{"formula": "thortveitite-type Cd₂As₂O₇", "case": "(110) face, d_slab = 10.9 Å", "xc": "MACE-MPA-0+D3(BJ) (machine-learned potential)", "surface energy [J/m²]": 0.6}
{"formula": "Li₂Sb₂SeS₃", "sg": "Pm", "xc": "r²SCAN", "remark": "doubtful: the cell and its end members may not have kept one structure", "energy of mixing from LiSbS2 and LiSbSe2 in the P21/m structure [meV/atom]": 7.850}
{"formula": "GaAlSb2", "sg": "P3m1", "case": "(11-20) surface, 8.7 Å film", "xc": "r²SCAN", "ionization energy [eV]": 5.1}
{"formula": "VCu₂LiS₄", "sg": "P4̄2m", "xc": "PET-OMAD-S (machine-learned potential)", "bulk modulus [GPa]": 27}